Calculated properties

Q: What does r2SCAN+rVV10 give for cubic gallium phosphide (110) on a cubic germanium(110) substrate, lattice match 3 (remark: this method missed its lab check)?
A: The ΔEv (GaP relative to Ge) is -1.01 eV and the ΔEc (GaP relative to Ge) is 0.40 eV.
In the lab, the interface of Ge with GaP shows a valence band offset of 0.8 eV (Ge's edge is the higher, Ge overlayer on f substrate, photoemission) and a conduction band offset of 0.77 eV (in size, (110) face, amorphous Ge on GaP(110), photoemission).

Task: estimate the r2SCAN+rVV10 result for cubic calcium sulfide (100) deposited on monoclinic lanthanum disilicate (001).
Answer: ideal work of separation 0.81 J m⁻², shortest interatomic distance across the interface 2.24 angstrom and interface dipole potential -0.02 eV

Q: What does a dielectric-dependent hybrid with spin–orbit coupling give for the junction between β-Al1.25Ga0.75O3 and β-Al0.5Ga1.5O3 grown on β-Al0.5Ga1.5O3(001) (remark: this method failed a lab check: barrier for holes)?
A: The ΔEv (β-Al1.25Ga0.75O3 relative to β-Al0.5Ga1.5O3) is -0.185 eV.

Q: What does a dielectric-dependent hybrid with spin–orbit coupling give for the junction between Ba0.5Ca0.5SnO3 and Ba0.5Pb0.5HfO3 grown on Ba0.5Pb0.5HfO3(001) (remark: this method failed a lab check: barrier for electrons)?
A: The ΔEc (Ba0.5Pb0.5HfO3 relative to Ba0.5Ca0.5SnO3) is 1.879 eV.

Q: What does r2SCAN+rVV10 with HSE06 band edges give for cubic lanthanum oxide (110) on an orthorhombic antimony selenide (100) substrate?
A: The ΔEv (La2O3 relative to Sb2Se3) is -1.60 eV and the ΔEc (La2O3 relative to Sb2Se3) is 1.97 eV.

Q: What does r2SCAN+rVV10 give for hexagonal technetium(10-10) deposited on orthorhombic strontium bismuth tantalate (110)?
A: The shortest interatomic distance across the interface is 1.95 angstrom and the interface dipole potential is 0.45 eV.

Task: estimate the r²SCAN result for the amorphous-SiO2/mostly crystalline HfO2 interface with an oxide layer of Li and Mg in a 50:50 ratio (remark: a learned potential made the glass).
Answer: Vt shift -0.678 V, thickness increment Δt 1.218 angstrom and excess energy per cation over the crystalline oxide -0.302 eV

Q: What does HSE06 with r2SCAN's spin-orbit shift give for 1L-platinum ditelluride/1L-Mo0.75W0.25Se2?
A: The calculated band gap of Mo0.75W0.25Se2 is 1.776 eV and the calculated band gap of PtTe2 is 0.646 eV.

Q: What does r2SCAN+rVV10 give for hexagonal ruthenium(0001) deposited on hexagonal gallium(II) sulfide (0001)?
A: The shortest interatomic distance across the interface is 2.39 angstrom and the interface dipole potential is 0.67 eV.

Q: What does r2SCAN+rVV10 give for P63/mmc Ti2AlN(0001) on P-62m Pd2Si(0001)?
A: The ideal work of separation is 4.19 J m⁻², the shortest interatomic distance across the interface is 2.48 angstrom and the contact potential Vc is 0.39 eV.

Q: What does r2SCAN+rVV10 with HSE06 band edges give for cubic lanthanum aluminate (110) on a tetragonal hafnium silicate (101) substrate?
A: The ΔEv (LaAlO3 relative to HfSiO4) is 0.59 eV and the ΔEc (LaAlO3 relative to HfSiO4) is -1.83 eV.

Q: What does r2SCAN+rVV10 with HSE06 band edges give for hexagonal lead iodide (0001) [4H polytype] contacted by cubic PrCd(100) (remark: this method failed a lab check: a barrier's change between two metals on one substrate; 4f levels left out)?
A: The hole barrier height is 2.11 eV.

Task: estimate the r2SCAN+rVV10 with HSE06 band edges result for cubic TbNiSb(100) contacted by cubic CuAu3(100) (remark: this method failed a lab check: a barrier's change between two metals on one substrate; 4f levels left out).
Answer: electron barrier height 0.27 eV and hole barrier height 0.18 eV

Task: estimate the r²SCAN result for a Mo3Au/a-Al2O3 gate stack (remark: a learned potential made the glass; this method failed a lab check: effective work function on HfO₂).
Answer: effective work function 4.247 eV

Q: What does r2SCAN with hybrid band edges give for a gallium nitride channel with an a-Ga0.9Sc0.1O1.5 dielectric (remark: a learned potential made the glass)?
A: The VBO (barrier for holes) is 1.101 eV.

Task: estimate the r2SCAN+rVV10 result for Y(0001) on N-ended Ta2N(0001) (ε-Fe2N structure) (remark: this method failed its lab check).
Answer: ideal work of separation 3.58 J m⁻², effective work of adhesion min(W_sep, 2γ_metal) 2.42 J m⁻² and θc 0 degrees

Task: estimate the r²SCAN result for Te in place of As at the interface of Au(001) on GaAs(001) (1.56×10¹⁴ per cm²) (remark: a lone dopant may differ; an idealized interface; this method failed its lab check on Si and Ge).
Answer: energy at the As site in bulk GaAs relative to the main interface site 1.05 eV, ΔE vs. main interface site (As site, GaAs atomic layer 8) 0.81 eV, E(As site, 4th atomic layer of GaAs) − E(main interface site) 0.34 eV and energy change on moving the impurity from the main interface site to the As site in the second atomic layer of GaAs 0.00 eV

Task: estimate the r²SCAN result for Si→Sb substitution at the NiSi2(001)/Si(001) junction interface (1.69 x 10^14 cm^-2) (remark: the Fermi level reaches a band edge; an idealized interface; this method failed its lab check).
Answer: electron SBH -0.04 eV and p-type Schottky barrier height 0.82 eV

Q: What does r2SCAN with HSE06 band edges give for Nb3Os on InGaP2(110) (remark: this method failed its lab check)?
A: The electron barrier height is 0.96 eV and the hole barrier height is 0.78 eV.

Task: estimate the r2SCAN+rVV10 with HSE06 band edges result for hexagonal MgMoN2(0001) on an orthorhombic calcium orthostannate (010) substrate.
Answer: ΔEv (MgMoN2 relative to Ca2SnO4) 3.74 eV and ΔEc (MgMoN2 relative to Ca2SnO4) 0.54 eV

Q: What does r2SCAN+rVV10 give for hexagonal ruthenium(10-10) deposited on monoclinic Ni3Sn4(100)?
A: The ideal work of separation is 3.75 J m⁻², the shortest interatomic distance across the interface is 2.31 angstrom and the contact potential Vc is 0.49 eV.

Q: What does r2SCAN+rVV10 with HSE06 band edges give for cubic strontium telluride (100) on a trigonal ThCu2P2(0001) substrate?
A: The ΔEv (SrTe relative to ThCu2P2) is -0.57 eV and the ΔEc (SrTe relative to ThCu2P2) is 1.28 eV.

Q: What does r2SCAN+rVV10 give for tetragonal copper indium telluride (110) deposited on cubic gallium antimonide (110)?
A: The work of separation W_sep is 1.12 J m⁻², the shortest interatomic distance across the interface is 2.51 angstrom and the interface dipole energy is 0.02 eV.

Task: estimate the r2SCAN+rVV10 result for tungsten(110) [Im-3m] deposited on cubic cobalt aluminide (110).
Answer: ideal work of separation 5.26 J m⁻², shortest interatomic distance across the interface 2.53 angstrom and contact potential Vc -0.20 eV